DFT results

formula  space group  case  theory  remark  result
NbIr2Al3  P4/mmm  -  LDA  -  cell volume per atom 14 Å³ per atom
C6H13ClN2  Cmc21, orthorhombic  at 3 GPa  HSE06+D3(BJ)  -  CBM effective mass 1.06 m₀
Pd6Cu2B  Fm-3m, cubic  +1% biaxial strain in the (001) plane  r²SCAN  -  calculated bandgap 0.0 eV
CsRbIrCl4Br2  I-4m2  +1.2% biaxial strain in the (001) plane  AM05  -  net magnetization 0.1 μB/atom
BaAsF  Cmcm, orthorhombic  -  HSE  doubtful: the k-mesh, or the interpolation on it, may be too coarse  DOS within ~0.2 eV of EF 0.195 states/eV per atom
ZrCo5  Cmmm, orthorhombic  -  MACE-MPA-0 (machine-learned potential)  without LO-TO splitting  ω_max(Γ) 247 cm^-1
TiPdSi  P63mc, hexagonal  -  r²SCAN  -  DOS within ~0.2 eV of EF 0.353 states/eV per atom; Hill-averaged shear modulus GH 69.56 GPa; E_Hill 182.1 GPa; ΔE (vs. Pnma phase) 121.7 meV per atom; Voigt-Reuss-Hill Poisson ratio ν_VRH 0.309; longitudinal sound velocity vl (polycrystalline) 6.149 km s⁻¹
Ta4CrFe3  P4/mmm  -  GGA-PBEsol  -  DOS within ~0.4 eV of EF 0.823 states/eV per atom; spin polarisation in the vicinity of the Fermi level 39.97 %; largest on-site spin moment 1.013 Bohr magnetons